DFT results

According to RPBE//r2SCAN+rVV10, the etch step (*O)SiF3 + CF2(g) → SiF3-CF2-*O (CF2 inserting into the Si-O back bond; once the site has reacted with 1 HF) on (0001)-oriented α-quartz (SiO₂) with surface fluorine at an areal density of 9.7 atoms/nm² (1.44 nm² surface cell) (remark: r2SCAN+rVV10 missed its lab check on barriers) has an activation barrier (from the adsorbed state) of 1.54 eV, a transition-state energy (relative to the separated reactants) of 1.63 eV, a reverse barrier of 1.58 eV and an overall barrier (largest rise from any state to a later one) of 1.63 eV.
At the ωB97M-V//r2SCAN+rVV10 level, the reaction AcOH → C2H4O2* (in which the surface's Si-Si bond parts; AcOH = acetic acid) on H/Si(100)-(2×1) at one H per dimer atom (1.18 nm² supercell) (remark: r2SCAN+rVV10 missed its lab check on barriers) shows an activation barrier (from the adsorbed state) of 1.67 eV and a transition-state energy (relative to the separated reactants) of 1.24 eV.
At the HSE06-D3(BJ)//r2SCAN+rVV10 level, the reaction Hacac → acac* + H* (by O-H scission, opening one of the surface's Si-N bonds; Hacac = acetylacetone (enol)) on (0001) surface of β-Si₃N₄ with 6.0 OH and 6.0 NH groups per square nanometre (1.50 nm² supercell) (remark: r2SCAN+rVV10 missed its lab check on barriers; the slab has a lower form) shows an activation barrier (from the adsorbed state) of 2.17 eV and a transition-state energy (relative to the separated reactants) of 1.39 eV.
According to HSE06-D3(BJ)//r2SCAN+rVV10, the reaction GeH4(g) + Cl* → H* + GeH3Cl(g) (exchange with a surface group; the two bonds swap partners) at a surface Ge atom next to Ge on Si(001)-(2×1):Cl (2.36 nm² surface cell) (remark: not checked against measurements) has an activation barrier (from the adsorbed state) of 1.39 eV, a transition-state energy (relative to the separated reactants) of 1.20 eV, a reverse barrier (from the adsorbed products) of 1.22 eV and an overall barrier (largest rise from any state to a later one, desorption included) of 1.39 eV.